Calculated properties

Q: What does r2SCAN+rVV10 give for Sr on the Mg site in ordered Mg0.5Zn0.5Se (P-4m2) (ordered alloy)?
A: The dNN(Sr–Se) at q = +1 is 2.89 angstrom and the displacement of Sr from the lattice site in charge state +1 is 0.36 angstrom.